Within r²SCAN+rVV10, the band of the Si-O stretch of OH bonded to Si (mixed with the bend of OH bonded to Si; motion of the slab's own bonds; the higher in wavenumber of 2 such; one mode per cell) at the reacting site after the step O-H* + O-SiMe2(NMe2)* → (O)2SiMe2* + HNMe2 (earlier: SiMe2(NMe2)2 binds at O-H and loses NMe2 as HNMe2) on OH-terminated amorphous SiO2 (4.1 OH nm⁻²) (1.5 nm² cell) (remark: such values missed their lab check in r2SCAN+rVV10; one small patch, and a learned potential made the glass; the product may have lower forms) is found to have a harmonic vibrational frequency of 1045 cm-1.